Calculated properties

## Sr2SbAs (P31m)
HSE06 hybrid DFT results
calculated electronic band gap: 0.36 eV

## Y3SbTe2Cl2 (Cmmm)
DD-r2SCANH with spin-orbit coupling results
calculated electronic band gap: 1.10 eV